Computed values

Task: estimate the optB88-vdW result for the vanadium tungsten molybdenum silicide VWMoSi₆ (space group Fmm2) (remark: doubtful: the average over energy may be far from the value at the Fermi level itself, and can even change the other way).
Answer: density of electronic states g(E) within roughly 0.4 eV on either side of the Fermi level 0.295 states/eV per atom

Task: estimate the PBE result for Ga substituting for Al in Zr2AlN (space group P63/mmc) (1 in 8).
Answer: density of electronic states g(E) within roughly 0.4 eV on either side of the Fermi level 0.378 states/eV per atom

Q: What does TPSS give for a neutral titanium monovacancy (V_Ti) in hexagonal TiB₂ (24-atom cell)?
A: The density of electronic states g(E) within roughly 0.4 eV on either side of the Fermi level is 0.196 states/eV per atom.

Task: estimate the optB88-vdW result for the titanium molybdenum nitride TiMoN₂ (space group P6₃/mmc).
Answer: density of electronic states g(E) within roughly 0.4 eV on either side of the Fermi level 0.544 states/eV per atom

Q: What does optB88-vdW give for N substituting for O in RhO2 (space group P42/mnm) (1 in 16)?
A: The density of electronic states g(E) within roughly 0.4 eV on either side of the Fermi level is 0.539 states/eV per atom.

Q: What does PBEsol+D3 give for Sb₂STe₂ (space group C2/m) (remark: doubtful: the average over energy may be far from the value at the Fermi level itself, and can even change the other way)?
A: The density of electronic states g(E) within roughly 0.4 eV on either side of the Fermi level is 0.060 states/eV per atom.

Q: What does PBEsol give for Pb substituting for Tl in Li3TlTe3 (space group Pm-3m) (1 in 8) (remark: doubtful)?
A: The density of electronic states g(E) within roughly 0.4 eV on either side of the Fermi level is 0.405 states/eV per atom.

Q: What does PBE give for the copper hafnium iron antimonide Cu₆HfFeSb₄ (space group I4mm)?
A: The density of electronic states g(E) within roughly 0.4 eV on either side of the Fermi level is 0.484 states/eV per atom, the spin polarisation of the electronic states near the Fermi level is -25.15 %, the largest local spin magnetic moment μ_spin is 2.697 μ_B and the energy relative to the composition-weighted average of Cu₃FeSb₂ and Cu₃HfSb₂ in their P4mm forms is 21.17 meV atom⁻¹.

Q: What does PBE give for substitutional silver on the copper site (Ag_Cu) in Ni-Cu-Sn compound Ni₃Cu₃Sn₂ (space group P6̄m2) (16.7% Ag)?
A: The density of electronic states g(E) within roughly 0.4 eV on either side of the Fermi level is 0.590 states/eV per atom.

Q: What does PBEsol give for the Ta-Mo compound TaMo (space group Cmmm)?
A: The density of electronic states g(E) within roughly 0.4 eV on either side of the Fermi level is 0.692 states/eV per atom.

Task: estimate the r2SCAN result for substitutional magnesium on the silver site (Mg_Ag) in Ag-Cu-In compound AgCuIn₄ (space group I422) (12.5% Mg) (remark: doubtful).
Answer: density of electronic states g(E) within roughly 0.4 eV on either side of the Fermi level 0.394 states/eV per atom

Q: What does SCAN give for a neutral gallium monovacancy (V_Ga) in Li-Rh-Ga compound Li₂RhGa (space group F4̄3m) (32-atom cell)?
A: The density of electronic states g(E) within roughly 0.4 eV on either side of the Fermi level is 0.295 states/eV per atom.